Computed values

[HSE06 on r2SCAN geometries] a-InGaZnO4 (low density, 5.53 g/cc), O atom (bonded to 1 Ga and 2 Zn; 3.65 Å from the defect) at interstitial H (charge +1; as a hydroxyl; nearest metals In at 2.5 Å, Zn at 2.6 Å, In at 2.6 Å, Zn at 2.7 Å and Ga at 2.9 Å) (remark: such values missed their lab check; a learned potential made the glass; includes a lasting rearrangement of the glass; the sign means little, as η is near 1): quadrupole coupling C_Q of ¹⁷O = -5.22 MHz